{"formula": "Mo₂Zr₃Si₃C", "sg": "P6₃/mcm", "xc": "r2SCAN", "volume per atom [Å3/atom]": 15.3}
{"formula": "calcium platinum copper arsenide (Ca₂PtCuAs₂)", "sg": "P6̄m2", "xc": "HSE06", "theoretical energy gap [eV]": 0.00}
{"formula": "Li-Ir-Sn compound LiIrSn₂", "sg": "P3̄m1", "xc": "r2SCAN+rVV10", "calculated density [g cm⁻³]": 8.73, "cohesive energy Ec [eV/atom]": 4.29, "DOS(EF) [per eV per atom]": 0.517}
{"formula": "nickel sulfide (NiS)", "sg": "P4₂/m", "case": "slab: large", "xc": "r2SCAN", "remark": "−1.30 eV on another face", "meta-GGA (r2SCAN) adsorption energy for *S [eV]": -0.23}
{"formula": "scandium hafnium nitride (ScHf₅N₈)", "sg": "C2/m", "xc": "a learned potential, on a structure that the potential relaxed and DFT didn't", "equilibrium volume V0 from ML force field relaxation only (no DFT relaxation) [Å3/atom]": 13.11, "energy of formation ΔEf from a machine-learned interatomic potential at the geometry optimized with that potential rather than DFT [eV/atom]": -1.642, "MLP-predicted formation energy with respect to competing phases for a structure relaxed by the MLP only, without DFT [meV/atom]": 156}
{"formula": "potassium silver lead iodide (K₅AgPb₃I₁₂)", "sg": "Pm", "xc": "HSEsol", "volume per atom [Å3/atom]": 46.0}
{"formula": "cesium zirconium nitride (CsZr₄N₅)", "sg": "R3m", "xc": "r2SCAN+rVV10", "G [GPa]": 96, "Young's modulus of elasticity [GPa]": 242}
{"formula": "barium iridium niobium oxide (Ba₂IrNbO₆)", "sg": "Fm3̄m", "xc": "the study of doping limits (r2SCAN, against HSE06's band edges)", "n-type doping limit below the conduction band minimum [eV]": 1.61}
{"formula": "lanthanum vanadium oxide (La₆VO₁₂)", "sg": "R3̄", "xc": "r2SCAN", "maximum local moment m_max [Bohr magnetons]": 0.09, "magnetisation μ0M [T]": 0.04, "abs(P(EF)) [%]": 97, "min(E_non-FM) − EFM [meV per magnetic atom]": 36}
{"formula": "(001)-oriented VRb₃OSe₃ surface", "sg": "Pnma", "case": "slab: large", "xc": "the study of adsorption in HSE06 (starting from r2SCAN+rVV10's structures)", "ΔE_H* (HSE06) [eV]": -0.10}
{"formula": "iron antimonide (Fe₅Sb₄)", "sg": "I4/m", "xc": "r2SCAN", "net spin moment [μ_B/atom]": 1.35}
{"formula": "scandium titanium nitride (ScTi₆N₉)", "sg": "R3̄", "xc": "r2SCAN", "formation energy per atom [eV/atom]": -1.69}
{"formula": "sodium oxide (Na₂O₂)", "sg": "P6̄2m", "xc": "PBEsol", "bulk modulus B [GPa]": 53}
{"formula": "bismuth oxide (Bi₂O₃)", "sg": "Pa3̄", "case": "no spin", "xc": "HSE06", "formation energy per atom [eV/atom]": -1.09, "lab value": "Bi2O3 (P21/c): formation enthalpy = -137.1 kcal/mol, or -1.189 eV/atom (291 K)"}
{"formula": "lithium magnesium zirconium nitride (Li₄MgZr₃N₆)", "sg": "R3̄m", "xc": "r2SCAN", "volume per atom [Å3/atom]": 10.5}
{"formula": "TaAgAu", "sg": "P4/nmm", "xc": "r2SCAN", "formation energy per atom [eV/atom]": 0.01}